DFT results

1. dissociative (e,2e) ionization of gas-phase GeH<sub>2</sub>(AsH<sub>3</sub>) to AsH<sub>3</sub>⁺ and neutral GeH<sub>2</sub>: B2GP-PLYP-D3(BJ)//ωB97X-D3(BJ) (remark: not checked against measurements) thermochemical threshold energy at 0 K 10.38 eV
2. gas-phase dissociative ionization e⁻ + Zn(OH)(Me-amd) → Zn(Me-amd)⁺ + OH + 2 e⁻, Me-amd: N,N'-dimethylacetamidinato: B2GP-PLYP-D3(BJ)//ωB97X-D3(BJ) (remark: not checked against measurements) thermochemical threshold energy at 0 K 10.75 eV
3. the gas-phase dissociative ionization e⁻ + MgF(OH) → MgF⁺ + OH + 2 e⁻: B2GP-PLYP-D3(BJ)//ωB97X-D3(BJ) (remark: not checked against measurements) thermochemical threshold energy at 0 K 12.49 eV
4. TiCl(NH<sub>2</sub>)<sub>2</sub>⁺ + NH<sub>2</sub> + 2e⁻ channel in electron ionization of gas-phase TiCl(NH<sub>2</sub>)<sub>3</sub>: B2GP-PLYP-D3(BJ)//ωB97X-D3(BJ) (remark: not checked against measurements) thermochemical threshold energy at 0 K 10.74 eV
5. the gas-phase dissociative ionization e⁻ + GaMe2(dmp) → GaMe2⁺ + dmp + 2 e⁻, dmp: 3-dimethylaminopropyl: PBE0-D3(BJ)//ωB97X-D3(BJ) (remark: not checked against measurements) thermochemical threshold energy at 0 K 9.58 eV
6. the gas-phase dissociative ionization e⁻ + IrCp(PH3) → IrCp⁺ + PH3 + 2 e⁻: PBE0-D3(BJ)//ωB97X-D3(BJ) (remark: not checked against measurements) thermochemical threshold energy at 0 K 8.90 eV
7. O⁺ fragment ion production via e⁻ + TiO(OH) → Ti(OH) + O⁺ + 2e⁻ in the gas phase: ωB97M-V//ωB97X-D3(BJ) (remark: not checked against measurements; a ground state's spin is unsure) thermochemical threshold energy at 0 K 20.61 eV
8. gas-phase ion-pair dissociation e⁻ + RhBr(CO) → Rh(CO)⁺ + Br⁻ + e⁻: ωB97M-V//ωB97X-D3(BJ) (remark: not checked against measurements) thermochemical threshold energy at 0 K 7.14 eV
9. the gas-phase dissociative ionization e⁻ + WF5(NH2) → WF5 + NH2⁺ + 2 e⁻: r²SCAN-D4//ωB97X-D3(BJ) (remark: not checked against measurements) thermochemical threshold energy at 0 K 14.62 eV
10. gas-phase dissociative electron attachment e⁻ + InMe2(NEt2) → InMe2 + NEt2⁻: ωB97M-V//ωB97X-D3(BJ) (remark: not checked against measurements) thermochemical threshold energy at 0 K 2.00 eV
11. dissociative electron attachment to gas-phase Zn(O<sub>2</sub>CH)<sub>2</sub> yielding rearranged Zn(O<sub>2</sub>CH)⁻ and O<sub>2</sub>CH: PBE0-D3(BJ)//ωB97X-D3(BJ) (remark: not checked against measurements) thermochemical threshold energy at 0 K 2.39 eV
12. reaction CF<sub>3</sub>CF=CH<sub>2</sub>(g) + e⁻ → CH<sub>2</sub>CFCF<sub>2</sub>⁺(g) + F⁻(g) + e⁻, parent molecule: 2,3,3,3-tetrafluoropropene: PBE0-D3(BJ)//ωB97X-D3(BJ) (remark: not checked against measurements) thermochemical threshold energy at 0 K 9.67 eV